Calculated properties

* MgTaN2 in P63/mmc: r²SCAN V/N 10.6 Å^3/atom
* Ba₅Pt₂Ga₂O₅ in No. 123: r²SCAN V/N 20.3 Å^3/atom
* K₂Cu₆P₅ in No. 139: r²SCAN ρ 4.38 g/cm3, cohesive energy per atom 3.44 eV per atom, electronic DOS g(EF) 0.489 per eV per atom
* PdAlF₆ in No. 2: r²SCAN ρ 4.47 g/cm3, decomposition energy ΔEd (compound minus competing phases) 74 meV per atom, cohesive energy per atom 4.22 eV per atom
* Cd₁₁Zn₄InPTe₁₅ in No. 8, (0 0 1) face: r²SCAN surface energy 0.28 J/m2
* Cs2HgCd2Te4 in Ibam, neutral Cd vacancy, Cd-rich: r2SCAN+rVV10 defect formation energy 1.96 eV
* Cs2CaH4 in I4/mmm: HSE calculated band gap Eg 4.05 eV
* CaTi₄O₈ in No. 2, (0 1 1̄) face: r2SCAN+U+rVV10 surface energy 0.86 J/m2
* Ti₄TaC₂N₃ in No. 71: r²SCAN V/N 10.0 Å^3/atom
* LiLaAg₁₅Ga₈Al₇Se₃₂ in No. 3: HSEsol formation enthalpy -0.71 eV per atom
* MgWN2 in P31: r²SCAN elastic shear modulus 170 GPa, modulus of elasticity 412 GPa
* ordered In₀.₅Al₀.₅N in No. 8: r2SCAN+rVV10 bulk modulus K 176 GPa
* Be₂AsI in No. 122: r²SCAN magnetic moment per atom 0.00 μB/atom
* Ti₃Pt₂Au₂C₂ in No. 166: r²SCAN V/N 13.8 Å^3/atom
* KBiO₃ in No. 63: HSE calculated smallest direct gap 2.73 eV, calculated Eg (with SOC) 2.75 eV, ρ 5.60 g/cm3, decomposition energy ΔEd (compound minus competing phases) 54 meV per atom [experiment: KBiO3 (phase not stated): band gap 2.04 eV]
* HfTaBi in No. 129: r²SCAN elastic shear modulus 17 GPa, modulus of elasticity 44 GPa